{"formula": "Si3N4(0001) (β phase, clean surface)", "case": "band of the twist of CH2 bonded to C and N (the lower in wavenumber of 2 such; one mode per cell) at the reacting site after the step Hf(NEtMe)4 → Hf(NEtMe)3* + NEtMe*, 1.5 nm² supercell", "xc": "DFT (PBEsol)", "remark": "such values missed their lab check in r2SCAN+rVV10; the product may have lower forms", "wave number (harmonic) [cm-1]": 1206}
{"formula": "cubic In2O3", "case": "H_i–N_O pair, charge 0, C1 symmetry, local vibrational mode: the 4th highest of 4, mainly a stretch of In-N", "xc": "r2SCAN meta-GGA", "remark": "its lab check passed, but had no case like this; may lie within the host's longitudinal optical band", "wave number within the harmonic approximation [cm-1]": 635}